{"formula": "NiSi2", "sg": "Fm-3m", "case": "Ge randomly substituted for Si, concentration 18% on the silicon sublattice, 12.1 per 100 sites overall", "xc": "DFT-PBEsol", "typical Ge–Ge NN distance [angstrom]": 2.78, "typical interatomic distance from germanium to the closest nickel atom [angstrom]": 2.38, "typical interatomic distance from germanium to the closest silicon atom [angstrom]": 2.71, "typical Ni–Ni NN distance [angstrom]": 3.76, "typical interatomic distance from nickel to the closest silicon atom [angstrom]": 2.31, "typical Si–Si NN distance [angstrom]": 2.68}